| crystal | space group | system | theory | result |
|---|---|---|---|---|
| Ta4Si5As3 | P4mm, no. 99 | (001) surface, slab: large | r²SCAN | ΔE_H* (r2SCAN) -0.49 eV; ΔE_S* (r2SCAN) -1.37 eV; r²SCAN adsorption energy difference ΔE_H* − ΔE_S* 0.88 eV |
| MoAs2S | P-1, no. 2 | (001) surface, slab: large | r²SCAN | ΔE_H* (r2SCAN) -0.65 eV; r2SCAN-calculated adsorption energy E_ads for OH -0.37 eV; r2SCAN adsorption energy of H relative to that of OH -0.28 eV |
| Co2Si-type dinickel germanide | - | (100) surface | r²SCAN | ΔE_H* (r2SCAN) -0.19 eV; ΔE_S* (r2SCAN) -1.16 eV; r²SCAN adsorption energy difference ΔE_H* − ΔE_S* 0.97 eV |
| Ni3Ir2Zn4GeSb | Cmmm | (010) surface, slab: large | r²SCAN | ΔE_H* (r2SCAN) -0.36 eV; r2SCAN-calculated adsorption energy E_ads for CO -0.04 eV; r2SCAN adsorption energy of H relative to that of CO -0.32 eV |
| NiPtGe3 | P-3m1 | (0001) surface | r²SCAN | ΔE_H* (r2SCAN) -0.23 eV |
| Zr2MoCN | P4/nmm, no. 129 | (001) surface | r²SCAN | ΔE_H* (r2SCAN) -0.24 eV |
| Sc2Ti3CN4 | I4/mmm, no. 139 | (001) surface, slab: large | r²SCAN | ΔE_H* (r2SCAN) 0.50 eV |
| HgZn4Ga16Ge3As24 | P2 | (001) surface | r²SCAN | ΔE_H* (r2SCAN) -0.65 eV; ΔE_O* (r2SCAN) 0.82 eV; r²SCAN adsorption energy difference ΔE_H* − ΔE_O* -1.47 eV |
| Mg2Zr3N5 | I4/mmm, no. 139 | (110) surface, slab: large | r²SCAN | ΔE_H* (r2SCAN) -0.05 eV |
| Ni4Zn3Ge | Im-3m, no. 229 | (110) surface, slab: large | r²SCAN | ΔE_H* (r2SCAN) -0.66 eV; ΔE_O* (r2SCAN) 0.04 eV; r²SCAN adsorption energy difference ΔE_H* − ΔE_O* -0.69 eV |
| HfNi3Cu2 | R3m, no. 160 | (0001) surface, slab: large | r²SCAN | ΔE_H* (r2SCAN) -0.87 eV; ΔE_N* (r2SCAN) -0.87 eV; r²SCAN adsorption energy difference ΔE_H* − ΔE_N* 0.00 eV |
| RbBaTaNb4O9 | P4mm, no. 99 | (001) surface, slab: large | r²SCAN | ΔE_H* (r2SCAN) -0.24 eV; ΔE_S* (r2SCAN) -1.31 eV; r²SCAN adsorption energy difference ΔE_H* − ΔE_S* 1.07 eV |
| Cu4Si | Cmcm, no. 63 | (001) surface, slab: large | r²SCAN | ΔE_H* (r2SCAN) 0.21 eV |
| Ag2In8As7Te3 | C2 | (010) surface, slab: large | r²SCAN | ΔE_H* (r2SCAN) -0.62 eV; ΔE_Cl* (r2SCAN) -0.56 eV; r²SCAN adsorption energy difference ΔE_H* − ΔE_Cl* -0.06 eV |
| Ta3Pt | P4/nmm | (001) surface, slab: large | r²SCAN | ΔE_H* (r2SCAN) -0.39 eV |
| YCu3O4 | Pm-3n, no. 223 | (110) surface | r²SCAN | ΔE_H* (r2SCAN) -1.50 eV; r2SCAN-calculated adsorption energy E_ads for CH3 -0.27 eV; r2SCAN adsorption energy of H relative to that of CH3 -1.23 eV |
| Ti3AlGeSi4 | I41/amd, no. 141 | (001) surface | r²SCAN | ΔE_H* (r2SCAN) -0.20 eV |
| Pd3Se8 | P21 | (103) surface | r²SCAN | ΔE_H* (r2SCAN) -0.12 eV; r2SCAN-calculated adsorption energy E_ads for OOH 3.62 eV; r2SCAN adsorption energy of H relative to that of OOH -3.74 eV |
| NiAs-type CuSn | - | (10-12) surface, slab: large | r²SCAN | ΔE_H* (r2SCAN) 0.00 eV; r2SCAN-calculated adsorption energy E_ads for CO -0.94 eV; r2SCAN adsorption energy of H relative to that of CO 0.94 eV |
| B20 cobalt monogermanide | P213, no. 198 | (110) surface | r²SCAN | ΔE_H* (r2SCAN) -0.32 eV; ΔE_S* (r2SCAN) -1.31 eV; r²SCAN adsorption energy difference ΔE_H* − ΔE_S* 0.99 eV |
| Ni12Zn9Sn2Ge | Pmmm, no. 47 | (001) surface | r²SCAN | ΔE_H* (r2SCAN) -0.60 eV; ΔE_O* (r2SCAN) 0.33 eV; r²SCAN adsorption energy difference ΔE_H* − ΔE_O* -0.92 eV |
| PtGe | P63/mmc | (10-10) surface, slab: large | r²SCAN | ΔE_H* (r2SCAN) -0.18 eV; r2SCAN-calculated adsorption energy E_ads for CO -0.47 eV; r2SCAN adsorption energy of H relative to that of CO 0.29 eV |
| Rh4Al3Sn2 | I4/mmm, no. 139 | (001) surface, slab: large | r²SCAN | ΔE_H* (r2SCAN) 0.25 eV |
| Pd4VMo7N6 | P-6m2, no. 187 | (0001) surface, slab: large | r²SCAN | ΔE_H* (r2SCAN) -0.34 eV; ΔE_S* (r2SCAN) -1.27 eV; r²SCAN adsorption energy difference ΔE_H* − ΔE_S* 0.92 eV |
| B2 rhodium aluminide | - | (110) surface, slab: large | r²SCAN | ΔE_H* (r2SCAN) -0.51 eV |
| PdAuBi3 | Pm, no. 6 | (001) surface, slab: large | r²SCAN | ΔE_H* (r2SCAN) 0.25 eV; r2SCAN-calculated adsorption energy E_ads for CO -0.77 eV; r2SCAN adsorption energy of H relative to that of CO 1.02 eV |
| Zn6Al10B | P-3m1, no. 164 | (0001) surface | r²SCAN | ΔE_H* (r2SCAN) 0.23 eV; ΔE_N* (r2SCAN) -1.42 eV; r²SCAN adsorption energy difference ΔE_H* − ΔE_N* 1.65 eV |
| NiCu6Al8 | Pm-3m, no. 221 | (110) surface, slab: large | r²SCAN | ΔE_H* (r2SCAN) -0.19 eV; ΔE_S* (r2SCAN) -1.67 eV; r²SCAN adsorption energy difference ΔE_H* − ΔE_S* 1.48 eV |
| MgTi2N3 | Immm, no. 71 | (001) surface, slab: large | r²SCAN | ΔE_H* (r2SCAN) 0.35 eV |
| Pt2CuGa | P4/mmm, no. 123 | (111) surface, slab: large | r²SCAN | ΔE_H* (r2SCAN) -0.62 eV; ΔE_S* (r2SCAN) -1.22 eV; r²SCAN adsorption energy difference ΔE_H* − ΔE_S* 0.60 eV |
| Hf8Ti24CuC20S16 | R3m | (0001) surface | r²SCAN | ΔE_H* (r2SCAN) -0.24 eV; r2SCAN-calculated adsorption energy E_ads for OH 0.82 eV; r2SCAN adsorption energy of H relative to that of OH -1.05 eV |
| Y5GaSiS3 | Cm | (010) surface | r²SCAN | ΔE_H* (r2SCAN) -0.63 eV |